At the r2SCAN+U level, rhombohedral ReMnF6 (No. 148) shows a formation energy from the elements of -2.59 eV/atom.

At the r2SCAN level, orthorhombic GaRhCoY2 (No. 44) shows a formation energy from the elements of -0.60 eV/atom.

At the r2SCAN+U level, tetragonal CrMg30SrO32 (No. 123) shows a formation energy from the elements of -2.96 eV/atom.

According to r2SCAN, Sr2Pd6PTe (Pmmn) has a formation energy from the elements of -0.76 eV/atom.

At the r2SCAN+rVV10 level, triclinic C16H26Cl4N2O8Pt (No. 2) shows a formation energy from the elements of -0.44 eV/atom.

At the r2SCAN+U level, rhombohedral PuMnCd2O6 (No. 148) shows a formation energy from the elements of -2.10 eV/atom.

At the r2SCAN level, hexagonal Co3YSi2 (No. 191) shows a formation energy from the elements of -0.59 eV/atom.

At the r2SCAN level, triplite-type Cd2PO4F shows a formation energy from the elements of -2.16 eV/atom.

At the r2SCAN level, Sm2Cu(SO4)2(TeO3)2 (P-1) shows a formation energy from the elements of -1.98 eV/atom.

At the r2SCAN+rVV10 level, CsGdS4 (P4/nbm) shows a formation energy from the elements of -1.46 eV/atom.

At the r2SCAN level, orthorhombic GaFrO2 (No. 46) shows a formation energy from the elements of -1.91 eV/atom.

According to r2SCAN, monoclinic Au8Mg2Sb (No. 12) has a formation energy from the elements of -0.23 eV/atom.